r2SCAN gives Cu2HgSiS4 (I-42m) a calculated density of 5.231 g/cm^3, an average nearest-neighbour interatomic distance of 2.239 Å, an a-axis lattice constant of 5.469 Å, a c of 10.27 Å and an average nearest-neighbor distance at the 4-coordinate S site of 2.332 Å. Measurements on Cu2HgSiS4 (wurtz-stannite, Pmn21) find a density of 5.218 g/cm³ (300 K, X-ray).
r2SCAN predicts that Ti3C2Ga (P63/mmc) has a calculated density of 5.263 g/cm^3, an average nearest-neighbour interatomic distance of 2.221 Å, an a-axis lattice constant of 3.078 Å, a c of 18.25 Å and an average nearest-neighbor distance at the 12-coordinate Ga site of 2.953 Å.
r2SCAN predicts that aluminum orthoniobate (AlNbO4) (P2/c) has a calculated density of 5.078 g/cm^3, an average nearest-neighbour interatomic distance of 1.890 Å, an a-axis lattice constant of 4.540 Å, a lattice parameter b of 5.447 Å, a c of 4.866 Å and a conventional unit-cell parameter β of 91.90 deg.
r2SCAN predicts that TiGe3O8 (C222) has a calculated density of 5.093 g/cm^3, an average nearest-neighbour interatomic distance of 1.893 Å, an a-axis lattice constant of 5.259 Å, a lattice parameter b of 9.286 Å, a c of 5.258 Å and an average nearest-neighbor distance around Ti (CN = 6) of 1.943 Å.
r2SCAN predicts that Cd2Na2RbCsO4 (Cm) has a calculated density of 4.836 g/cm^3, an average nearest-neighbour interatomic distance of 2.315 Å, an a-axis lattice constant of 12.18 Å, a lattice parameter b of 3.897 Å, a c of 8.135 Å and a conventional unit-cell parameter β of 100.3 deg.
r2SCAN gives Zn4CaSe4Te (Imm2) a calculated density of 4.744 g/cm^3, an average nearest-neighbour interatomic distance of 2.529 Å, an a-axis lattice constant of 4.162 Å, a lattice parameter b of 4.166 Å, a c of 30.08 Å and an average nearest-neighbor distance at the 4-coordinate Ca site of 2.799 Å.
r2SCAN predicts that hafnium(IV) chloride (HfCl4) (I4_1/amd) has a calculated density of 4.702 g/cm^3, an average nearest-neighbour interatomic distance of 2.466 Å, an a-axis lattice constant of 7.827 Å, a c of 7.385 Å and an average nearest-neighbor distance around Hf (CN = 8) of 2.639 Å. When HfCl4 (P2/c) is measured, the density is 3.9 g/cm³.
r2SCAN gives RuHfK2O6 (Fm-3m) a calculated density of 5.961 g/cm^3, an average nearest-neighbour interatomic distance of 2.113 Å, an a-axis lattice constant of 7.967 Å and an average nearest-neighbor distance at the 6-coordinate Hf site of 2.065 Å.
HSE06 predicts that Cu3Ga2LaO6 (C2/m) has a calculated density of 6.013 g/cm^3, an average nearest-neighbour interatomic distance of 1.918 Å, an a-axis lattice constant of 5.589 Å, a lattice parameter b of 9.682 Å, a c of 6.050 Å and a conventional unit-cell parameter β of 107.6 deg.
HSE06 predicts that InPbCsCl6 (P312) (-0.8% uniaxial strain along [11-20]) has a calculated density of 3.263 g/cm^3, an average nearest-neighbour interatomic distance of 2.689 Å, a shortest Pb–X distance (X in the first shell) of 2.898 Å, a maximum first-shell bond length around lead of 2.912 Å and an avg. transverse strain ε_T of 0.347 %.
r²SCAN+D3(BJ) gives Ga2Na2SSe3 (R3m) a calculated density of 3.755 g/cm^3, an average nearest-neighbour interatomic distance of 2.653 Å, an a-axis lattice constant of 3.722 Å, a c of 50.25 Å and an average nearest-neighbor distance at the 4-coordinate Na site of 2.900 Å.
r2SCAN predicts that Be2Nb (P6/mmm) has a calculated density of 5.287 g/cm^3, an average nearest-neighbour interatomic distance of 2.269 Å, an a-axis lattice constant of 3.650 Å, a c of 3.019 Å and an average nearest-neighbor distance at the 12-coordinate Nb site of 2.592 Å. When Be2Nb (Fd-3m) is measured, the density is 5.279 g/cm³ (X-ray density).
HSE06 gives Al4CoAs4Se (R3m) a calculated density of 3.954 g/cm^3, an average nearest-neighbour interatomic distance of 2.444 Å, an a-axis lattice constant of 4.023 Å, a c of 49.04 Å and an average nearest-neighbor distance at the 4-coordinate Co site of 2.464 Å.
HSE06 predicts that Bi2Mg2AsP (C2) has a calculated density of 5.856 g/cm^3, an average nearest-neighbour interatomic distance of 2.599 Å, an a-axis lattice constant of 8.832 Å, a lattice parameter b of 9.032 Å, a c of 4.837 Å and a conventional unit-cell parameter β of 122.7 deg.
r2SCAN gives yttrium orthoniobate (YNbO4) (Cmcm) a calculated density of 4.190 g/cm^3, an average nearest-neighbour interatomic distance of 1.908 Å, an a-axis lattice constant of 6.124 Å, a lattice parameter b of 8.952 Å, a c of 7.108 Å and an average nearest-neighbor distance at the 6-coordinate Y site of 2.280 Å. In the lab, YNbO4 (C2/c) shows a density of 5.52 g/cm³.
PBEsol predicts that SrSn2 (Pnma) has a calculated density of 5.850 g/cm^3, an average nearest-neighbour interatomic distance of 3.101 Å, an a-axis lattice constant of 9.156 Å, a lattice parameter b of 6.977 Å, a c of 11.55 Å and an average nearest-neighbor distance around Sr (CN = 9) of 3.466 Å.